Simulation summary

rhombohedral ZnNa$_{4}$As$_{2}$ in R$\bar{3}$m, no. 166 (-1.6% (0001) biaxial strain) was studied in DFT-PBEsol (remark: without LO-TO splitting), where its highest-frequency Γ mode without LO–TO splitting equals 333 cm^-1.
tetragonal CuAgCd in I4mm, no. 107 was studied in PET-OMAD-S (machine-learned potential) (remark: doubtful: it relaxed to a cell whose proportions differ from the given one's by over 8%), where its lowest Γ-point phonon frequency excluding acoustic modes (imaginary reported as negative) equals 112.9 cm^-1.
orthorhombic BiScO$_{4}$ in Cmmm, no. 65 was studied in DFT-r2SCAN (remark: without LO-TO splitting), where its highest-frequency Γ mode without LO–TO splitting equals 688 cm^-1.
Within DFT-HSE06, CdHfN2 in R-3m is found to have a calculated bandgap energy of 1.48 eV.
cubic ordered Mg$_{0.5}$Cd$_{0.5}$In$_{2}$O$_{4}$ in F$\bar{4}$3m, no. 216 was studied in MGGAC, where its calculated bandgap energy equals 2.34 eV.
Within PBEsol+SOC, orthorhombic AgSr$_{2}$Si in Amm2, no. 38 is found to have a calculated bandgap energy of 0.00 eV.
Experiment gives ZrO2 (phase not stated) a thermal conductivity of 2 W/(m K) (ceramic, stabilised). Within DFT-PBEsol, ZrO2 in Pca21 is found to have a lowest Γ-point phonon frequency excluding acoustic modes (imaginary reported as negative) of 124.0 cm^-1, a direction-averaged lattice contribution to the thermal conductivity at 300 K of 9.089 W/(m K) and an isotropic average of the lattice thermal conductivity tensor at 300 K in the absence of isotopic disorder of 9.170 W/(m K).
cubic AlFe$_{2}$Mn in Fm$\bar{3}$m, no. 225 was studied in LAK (remark: not the ground state), where its formation energy from the elements equals 0.06 eV atom⁻¹.